DFT results

trigonal niobium vanadium zinc carbide Nb₃VZn₂C₂ (space group P3m1, no. 156) was studied in r2SCAN meta-GGA (remark: doubtful), where its ρ_ph(300 K) in the ab plane equals 76.23 μΩ-cm, its phonon resistivity ρ_ph parallel to c at room temperature equals 90.78 μΩ-cm, its EPC constant λ equals 0.347 and its electron mean free path λ (300 K) equals 5.246 nm.
Within r2SCAN meta-GGA, TaCu5 (space group P4/mmm) is found to have a ρ_ph(300 K) in the ab plane of 11.69 μΩ-cm, a phonon resistivity ρ_ph parallel to c at room temperature of 22.17 μΩ-cm, an EPC constant λ of 0.529 and an electron mean free path λ (300 K) of 7.302 nm.